DFT results

crystal  symmetry  case  functional  surface energy σ [J/m²]
LiCuSb2S4  Pm  (101)-oriented surface  r2SCAN  0.19